DFT results

We ran RPBE//rev-vdW-DF2 on NH* → H* + N* on C-precovered Rh(111) (4.0 C/nm²) (1.01 nm² cell) and found that its reverse activation barrier from the separately adsorbed products is 0.88 eV and its energy of the transition state less that on the clean surface, both relative to the gas is 0.34 eV.
When BH* → B* + H* on Cl-precovered Mo(110) (8.9 Cl/nm²) (1.12 nm² cell) is calculated with RPBE//rev-vdW-DF2 (remark: the surface itself rearranges; the layer rearranges into a higher form than its reference, and a lower one may exist; an adsorbed atom has sunk below the surface; the barrier may be too high, as the path starts above the reactants' lowest state), the reverse activation barrier from the separately adsorbed products is 1.02 eV.
When the reaction Co(Cp)* → Co(cyclo[CCHCHCHCH])* + H* on Co/Si-terminated CoSi(100) precovered with 13.7 Si per nm² (1.17 nm² cell) is calculated with r2SCAN+rVV10//rev-vdW-DF2 (remark: the same calculation in rev-vdW-DF2 missed its lab check on clean surfaces' barriers; the surface itself rearranges; the slab's lower magnetic state isn't used), the reverse activation barrier from the separately adsorbed products is 2.18 eV and the energy of the transition state less that on the clean surface, both relative to the gas is 1.20 eV.
When HF* → F* + H* on F-precovered Ir(111) (7.8 F atoms/nm²) (1.03 nm² cell) is calculated with optB88-vdW//rev-vdW-DF2 (remark: the same calculation in rev-vdW-DF2 missed its lab check on clean surfaces' barriers; only an estimate, as no saddle converged; a reactant or product has no intact minimum), the reverse activation barrier from the separately adsorbed products is 0.60 eV, the energy of the transition state relative to the gas-phase reactant is 0.49 eV and the energy of the transition state less that on the clean surface, both relative to the gas is 0.15 eV.
We ran RPBE//rev-vdW-DF2 on *CO2 → *CO + *O on Ru(10-15) predosed with oxygen to 8.9 atoms nm⁻² (1.35 nm² cell) (remark: the layer rearranges into a higher form than its reference, and a lower one may exist; the barrier may be too high, as the path starts above the reactants' lowest state; the search may have missed a lower arrangement of the layer) and found that its reverse activation barrier from the separately adsorbed products is 0.71 eV.
We ran rev-vdW-DF2 on the dissociation of adsorbed Al(CH3)3 into adsorbed Al(CH3)2 and CH3 on mixed Al/Sc-terminated Al3Sc(111) precovered with 16.4 aluminum atoms per nm² (1.16 nm² cell) (remark: this method missed its lab check on clean surfaces' barriers; the surface itself rearranges; the layer rearranges into a lower form than its reference; an adsorbed state may be short-lived; only an estimate, as no saddle converged) and found that its reverse activation barrier from the separately adsorbed products is 0.27 eV.
We ran optB88-vdW//rev-vdW-DF2 on (CH3)3CN* → CH3C(CH2)(CH3)N* + H* on N-precovered, Si-terminated tetragonal MoSi2(112) (7.3 N/nm²) (1.24 nm² cell) (remark: the same calculation in rev-vdW-DF2 missed its lab check on clean surfaces' barriers; the surface itself rearranges; the layer rearranges into a higher form than its reference, and a lower one may exist; the layer has a lower arrangement that the search missed; may include a further rebuilding of the surface) and found that its reverse activation barrier from the separately adsorbed products is 2.60 eV.
We ran r2SCAN+rVV10//rev-vdW-DF2 on the splitting of AlH(CH3)2* into AlH(CH3)* and CH3* on the aluminum-terminated (001) face of theta-CuAl2 after preadsorption of 21.9 copper atoms per square nanometer (1.46 nm² cell) (remark: the same calculation in rev-vdW-DF2 missed its lab check on clean surfaces' barriers; the surface itself rearranges; a bond is so stretched that an adsorbate may be little more than its pieces; the layer rearranges into a lower form than its reference; an adsorbed state may be short-lived; the layer has a lower arrangement that the search missed; counts from the reactant's rearranged layer; the top may be too high, as its layer is in a higher form than the reactant's; the layer is metastable) and found that its reverse activation barrier from the separately adsorbed products is 0.25 eV.
We ran RPBE//rev-vdW-DF2 on SiH3I* dissociation into SiH3* and I* on Si-terminated C54 TiSi2(111) with 15.4 Si adatoms per nm² (1.36 nm² cell) (remark: the surface itself rearranges; the layer rearranges into a lower form than its reference; the layer is metastable) and found that its reverse activation barrier from the separately adsorbed products is 1.84 eV.